First-principles data

DFT-PBEsol gives titanium molybdenum hydride (TiMoH) (Amm2) (-0.8% biaxial strain in the (001) plane) a lattice constant a of 4.099 Å, a lattice constant b of 3.356 Å, a lattice constant c of 4.905 Å, a density of 7.130 g/cm³, a mean distance to the nearest neighbour of 1.907 Å and a shortest distance from H to its first shell of neighbours of 1.791 Å. DFT-PBE predicts that Ga1 O10 Sb4 V1 (Cm) has a lattice constant a of 5.424 Å, a lattice constant b of 16.41 Å, a lattice constant c of 5.555 Å, a density of 5.157 g/cm³, a mean distance to the nearest neighbour of 1.900 Å and a β of the conventional cell of 90.03 °. DFT-PBEsol predicts that Ba1 Bi1 Fe1 O6 Sr1 (F-43m) (remark: not the ground state) has a lattice constant a of 8.197 Å, a density of 7.063 g/cm³ and a mean distance to the nearest neighbour of 2.121 Å. DFT (LDA) gives calcium strontium tin oxide (CaSrSn2O6) (P4/mmm) (at 12 GPa) a lattice constant a of 3.924 Å, a density of 6.337 g/cm³, a mean distance to the nearest neighbour of 2.120 Å and a mean distance from the Sn site to its 6 nearest neighbours of 1.962 Å. DFT-PBEsol gives In2CuSn (C2/m) (at 1 GPa) a lattice constant a of 5.680 Å, a lattice constant b of 3.312 Å, a lattice constant c of 9.467 Å, a density of 7.980 g/cm³, a mean distance to the nearest neighbour of 2.788 Å and a shortest distance from Cu to its first shell of neighbours of 2.668 Å. DFT-PBE predicts that Al1 B3 N4 (P3m1) (-1% biaxial strain in the (11-20) plane) has a lattice constant a of 2.688 Å, a lattice constant c of 8.887 Å, a density of 3.423 g/cm³, a mean distance to the nearest neighbour of 1.577 Å, a shortest distance from N to its first shell of neighbours of 1.515 Å and a longest distance from N to its first shell of neighbours of 1.651 Å. DFT-PBEsol gives silver indium vanadium oxide (AgInV2O6) (P4/mmm) a lattice constant a of 3.758 Å, a lattice constant c of 7.554 Å, a density of 6.547 g/cm³ and a mean distance to the nearest neighbour of 2.027 Å. DFT-PBE gives scandium aluminum oxide (ScAl3O6) (P-3m1) (at 4 GPa) a lattice constant a of 3.118 Å, a lattice constant c of 11.62 Å, a density of 3.765 g/cm³, a mean distance to the nearest neighbour of 1.896 Å, a shortest distance from Al to its first shell of neighbours of 1.800 Å and a longest distance from Al to its first shell of neighbours of 2.019 Å.